Simulation summary

- YRu<sub>2</sub>Si<sub>2</sub> (I4/mmm), (100) facet, 8.3 Å thick film: PBEsol mean distance to the nearest neighbour 2.487 Å, distance between the film's outermost nuclei 6.233 Å, shortest distance between two atoms 2.328 Å
- Sc3Y2N5 (I4/mmm), (110) surface, 9.4 Å film: PBE calculated band gap 0.15 eV
- titania (TiO<sub>2</sub>) (Imma), substitutional nitrogen impurity at the oxygen site (site 1 of 2), doped with 2.78% nitrogen and biaxially strained by +3% in the (100) plane: HSE03 calculated gap between filled and empty levels 2.058 eV, net spin moment of the cell 1 μB, largest spin moment on one atom 0.598 μB
- MnCo<sub>3</sub> (P4/mmm): PBEsol lattice constant a 2.778 Å, lattice constant c 5.700 Å, density 8.751 g/cm³, mean distance to the nearest neighbour 2.420 Å, shortest distance between two atoms 2.414 Å
- Cs<sub>2</sub>FI (R-3m): PBEsol calculated smallest direct gap 3.454 eV
- cobalt diphosphide (CoP<sub>2</sub>) (P2<sub>1</sub>/c), (010) facet, 11.1 Å thick film: r²SCAN+rVV10 surface energy 2.06 J/m2
- CuGaAl (F-43m), (110) facet, 12.2 Å thick film: LDA (remark: doubtful) density of states within about 0.2 eV of the Fermi level 0.325 states/eV per atom
- SnSi7 (P-43m), neutral Si vacancy (next to 4 Si), 32-atom cell: mBJ calculated widest gap near the Fermi level 0.225 eV, calculated gap between filled and empty levels 0.225 eV
- B4 magnesium selenide, (11-20) facet, 10.6 Å thick film: revTPSS electron affinity 3.14 eV
- inverse spinel magnesium gallate (Imma), substitutional indium impurity at the gallium site (6-fold site), 1 of 8 replaced: PBEsol substitution energy 1.27 eV
- C49-titanium disilicide, (100) facet, 7.1 Å thick film: r2SCAN work function 4.34 eV [measured: TiSi2 (Fddd): work function = 3.95 eV]
- fcc platinum, (001) facet, 5.9 Å thick film: r2SCAN work function 5.74 eV [measured: Pt (fcc (A1), Fm-3m): work function = 5.3 eV (thermionic)]